Calculated properties

Task: estimate the DFT-LDA result for a sheet of TiSSe (remark: doubtful).
Answer: conduction band minimum below the vacuum level 6.09 eV

Task: estimate the DFT (PBE) result for a neutral germanium vacancy (V(Ge)) (next to 1 S and 2 Se) in a sheet of Ge2SSe (simulation box of 32 atoms).
Answer: electron work function 4.85 eV

Task: estimate the HSE06 hybrid DFT result for a sheet of CrSiTe3.
Answer: theoretical band gap 1.11 eV

Q: What does r2SCAN meta-GGA give for CuPt-ordered GaAlAs2 in R3m?
A: The theoretical band gap is 1.33 eV.